Calculated properties

Calculations on an In atom (with a share of the trapped electrons; neighbours O at 2.09, 2.12 and 2.19 Å; nearest metal Zn at 2.65 Å; 1.49 Å from the defect) at an O vacancy (charge 0; the missing O was bonded to 1 In and 3 Zn; nearest metals In at 1.5 Å, Zn at 2.0 Å, Zn at 2.1 Å, Zn at 2.2 Å and Ga at 3.9 Å) in amorphous InGaZnO4 with HSE06 ΔSCF on r2SCAN geometries (remark: not checked against measurements; a learned potential made the glass) yield a core-level In 3d binding-energy shift (relative to its element's mean in the defect-free film) of -0.29 eV.